DFT-r2SCAN gives Hf₁₂Si₁₃ (P2/m) a formation energy of -0.8 eV per atom.
r²SCAN+rVV10 predicts that BaTa₃₆Re₁₀P₄ (P4/mmm) has a formation energy of -0.4 eV per atom.
DFT-r2SCAN predicts that Ge₅TeS₉ (P4̄) has a formation energy of -0.3 eV per atom.
DFT-r2SCAN gives TaNbSnC (P3̄m1) (no spin) a formation energy of -0.4 eV per atom.
r²SCAN+rVV10 gives Tl₃NdSe₃ (P2₁/m) a formation energy of -1.1 eV per atom.
r²SCAN+rVV10 predicts that Mg₁₂SbTe₁₀I (P4̄m2) has a formation energy of -1.0 eV per atom.
DFT-r2SCAN gives Ca2CdO3 (C2/c) a formation energy of -2.6 eV per atom.
DFT-r2SCAN gives NaTi₂(AsO₄)₃ (R3̄) a formation energy of -2.1 eV per atom.
rev-vdW-DF2 gives 1T-TiTe2 (P-3m1) a formation energy of -0.7 eV per atom. When it is measured, the formation enthalpy is -50.9 kcal/mol.
DFT-r2SCAN predicts that KIn₃Ta₃WO₁₂ (Cm) has a formation energy of -2.4 eV per atom.
DFT-r2SCAN predicts that LaCu2Al10 (Fmmm) has a formation energy of -0.2 eV per atom.
DFT-HSE06 predicts that LiTiSiO₄ (P4₁22) has a formation energy of -2.8 eV per atom.
r²SCAN+rVV10 predicts that CaC₂S₂O₆F₆ (R3̄) has a formation energy of -1.9 eV per atom.
DFT-r2SCAN predicts that Ni₂Cu₇Be₈Pb (P4/nmm) has a formation energy of -0.1 eV per atom.
DFT-r2SCAN gives Pd₂CuGa (P4/mmm) a formation energy of -0.5 eV per atom.
DFT-r2SCAN gives Ti₂HgH (P4/nmm) a formation energy of -0.2 eV per atom.
DFT-r2SCAN gives K₂Zr₆C₃O₆ (P3̄1m) a formation energy of -2.3 eV per atom.
DFT-r2SCAN predicts that PtTi₁₅O₃₂ (C2) has a formation energy of -3.1 eV per atom.
DFT-r2SCAN predicts that 3R-AgAlO₂ has a formation energy of -2.2 eV per atom.
DFT-r2SCAN gives Ti₃C₂S₂ (R3̄m) a formation energy of -1.1 eV per atom.
r²SCAN+rVV10 predicts that Cu₃Sb (P6₃/mmc) has a formation energy of 0.1 eV per atom. Measurements on Cu3Sb (phase not stated) find a formation enthalpy of -2.5 kcal/mol (298 K).
r²SCAN+rVV10 gives NaBiS₂ (C2/m) a formation energy of -0.9 eV per atom.
r²SCANh predicts that ZnGa14GeN16 (P-4m2) has a formation energy of -0.6 eV per atom.
r²SCAN+rVV10 predicts that H₂TeO₄ (P2₁/c) has a formation energy of -1.1 eV per atom.